Simulation summary

Sn2La5O12 (space group C2/m) / r2SCAN, with independent particles / film's extinction coefficient k at 365 nm 0.00 / film's refractive index n at 365 nm 2.04